Calculated properties

crystal & symmetry & theory & ΔHf [eV/atom] \\
\hline
Ag3AuZn2O8 & P-1 & GGA-PBEsol & -0.41 \\